Computed values

Compound & Space group & Case & Theory & Calculated E$_g$^dir [eV] \\
\hline
trigonal AlMo$_4$N$_8$ & P$\bar{3}$ & spin polarisation off & r2SCAN & 0.41 \\
orthorhombic Sc$_2$Te$_3$ & Fddd & - & HSE06 & 0.71 \\
cubic Al$_2$WN$_4$ & Fd$\bar{3}$m & - & r2SCAN & 3.08 \\
TiGe2O6 & C2/c & - & HSE06 & 5.20 \\